DFT results

Task: estimate the rVV10 result for hexagonal NiMnGe (P63/mmc, No. 194) (++−− spin pattern).
Answer: net magnetic moment μ 0.0 μB per atom

Q: What does PET-OMat-S (machine-learned potential) give for Cd2Hg4S5Se (P3m1)?
A: The average volume per atom is 27 Å³ per atom.

Q: What does r2SCAN+rVV10 give for monoclinic TaPtF6 (C2/m, No. 12)?
A: The average volume per atom is 14 Å³ per atom.

Task: estimate the ωB97X result for rhombohedral GeSn3S7Se (R3m, No. 160) (keeping the HfSn3S7Se lattice).
Answer: calculated energy gap 5.8 eV

Q: What does DFT-PBEsol give for hexagonal PbGaCa (P63/mmc, No. 194)?
A: The crystal density is 6.774 g/cm^3, the avg. NN distance rNN is 2.918 Å, the lattice parameter along the a axis is 4.564 Å, the c-axis lattice parameter is 17.23 Å and the average distance from the Pb site to its 3 nearest neighbors is 2.820 Å.

Task: estimate the DFT-r2SCAN result for tetragonal Co8Cr (I4/mmm, No. 139) (+0.8% axial strain in the [100] direction) (remark: doubtful).
Answer: calculated energy gap 0.0 eV

Experimentally, TiRu (Pm-3m) has a = 3.067 Å (B2).
Q: What does DFT-r2SCAN give for B2 TiRu (Pm-3m)?
A: The lattice parameter along the a axis is 3.066 Å, the crystal density is 8.579 g/cm^3 and the avg. NN distance rNN is 2.655 Å.

Q: What does DFT-PBEsol give for cubic PbLu3C (Pm-3m, No. 221)?
A: The Voigt-Reuss-Hill Poisson ratio ν_VRH is 0.196, the polycrystalline longitudinal sound velocity is 3.955 km s⁻¹, the polycrystalline transverse sound velocity is 2.432 km s⁻¹ and the Debye characteristic temperature from elastic data is 289.5 K.

Q: What does MACE-MPA-0 (machine-learned potential) give for W3CrB4 (Imm2) (-1.5% uniaxial strain along [100])?
A: The E_strained − E_unstrained is 3.111 meV/atom and the uniaxial stress (tension positive) is -6.719 GPa.

Q: What does DFT-HSE06 give for trigonal RuCrMo2N4 (P3m1, No. 156) (P3m1-type order, 9% pairs of dissimilar atoms)?
A: The calculated energy gap is 0.0 eV.

Q: What does MACE-MPA-0 (machine-learned potential) give for rhombohedral Zr4HfCN4 (R3m, No. 160)?
A: The softest optical mode frequency at q = 0 (negative if unstable) is 80.08 cm-1.

Q: What does HISS+SOC give for rhombohedral Zr2SrBaO6 (R3m, No. 160)?
A: The calculated energy gap is 5.7 eV.

Task: estimate the DFT-r2SCAN result for Cr2RhCu (P4/mmm).
Answer: formation energy per atom 0.1 eV atom⁻¹

Q: What does r2SCAN+D3(BJ) give for CuSiO3 (Pmma) (-0.8% biaxial strain in the (001) plane) (remark: not the ground state; doubtful)?
A: The conduction-band effective mass is 2.35 m0.

Q: What does DFT-PBEsol give for orthorhombic Sn2IrU (Immm, No. 71)?
A: The crystal density is 12.42 g/cm^3, the avg. NN distance rNN is 2.739 Å, the lattice parameter along the a axis is 4.504 Å, the lattice parameter b is 9.444 Å, the c-axis lattice parameter is 16.78 Å and the average Sn-site bond length (first coordination sphere) is 2.690 Å.

Q: What does r2SCAN+rVV10 give for tetragonal AlPtAgTi (I-4m2, No. 119)?
A: The calculated energy gap is 0.0 eV.

Task: estimate the DFT-PBEsol result for monoclinic AlAgSe2O8 (C2/m, No. 12) (pressurized to 2 GPa).
Answer: average volume per atom 12 Å³ per atom

Q: What does r2SCAN+D3(BJ) give for monoclinic AlSbSe (P21/m, No. 11) (keeping the AlAsSe lattice) (remark: doubtful)?
A: The harmonic mean of the directional hole effective masses is 0.363 m0.

Q: What does DFT-r2SCAN give for Ce2IrGe (P21/m)?
A: The net magnetic moment μ is 0.3 μB per atom.

Q: What does DFT-PBEsol give for rhombohedral Zn2Be2STe3 (R3m, No. 160) (+2.25% [11-20]/[0001] shear strain)?
A: The calculated minimum direct band gap is 0.712 eV.

Task: estimate the MACE-MPA-0 (machine-learned potential) result for rhombohedral WTa3B3 (R3m, No. 160).
Answer: average volume per atom 13 Å³ per atom

Task: estimate the optB86b-vdW result for chalcopyrite lithium indium ditelluride (I-42d, No. 122) (remark: doubtful: it includes the strain energy of another functional's geometry).
Answer: formation energy per atom -0.6 eV atom⁻¹

Task: estimate the AM05 result for Pb2CuO2ClBr (I4mm).
Answer: formation energy per atom -1.0 eV atom⁻¹

Q: What does MACE-MPA-0 (machine-learned potential) give for orthorhombic Ga2In2YAs5 (Immm, No. 71)?
A: The average volume per atom is 22 Å³ per atom.